Simulation summary

MACE-MPA-0 (machine-learned potential) predicts that orthorhombic NiPdZn₁₀ in Imm2 (+2.25% uniaxial strain along [010], other dimensions held) has an energy relative to the unstrained cell of 2.981 meV/atom and a uniaxial stress, positive in tension of 2.897 GPa.